DFT results

crystal; symmetry; system; functional; result
AgGaCl3Br; No. 1; uniaxially strained by +2% along [100], zero transverse strain; HISS; computed minimum direct band gap 5.490 eV
ordered In0.2Ga0.6Al0.2As0.4Sb0.6; No. 8; 4.5 GPa; r2SCAN; computed VBM–CBM gap 0.8 eV
Nb2W5; No. 166; -; HSE12s; computed VBM–CBM gap 0.0 eV
AlSCl; No. 156; +0.5% uniaxial strain parallel to [1-100]; r²SCAN+D3(BJ); "strain-induced change in total energy 0.155 meV per atom; tension-positive uniaxial stress 0.428 GPa"